We ran DFT-PBEsol on a (110) surface slab of PdNi (thickness ≈ 9 Å, indexed as {100} in the underlying cubic cell, Cu substituted for the outermost Pd) and found that its work function Φ is 4.85 eV.
When Sc2InN3 (C2/m) is calculated with PET-MAD-S 1.6 (machine-learned potential), the E_f is -1.44 eV atom⁻¹.
Experimentally, BiSI (Pnma) has an ionisation energy of 6.1 eV (approximate; BiOI contamination observed on sample surface). We ran PW91 on the (010) facet of demicheleite-(I) (BiSI) (film thickness 4.2 Å) and found that its ionization energy is 6.44 eV.
We ran DFT-PBE on AlNi5 (C2/m) and found that its average nearest-neighbor distance around Al (CN = 12) is 2.512 Å and its average nearest-neighbor distance around Ni (CN = 12) is 2.509 Å.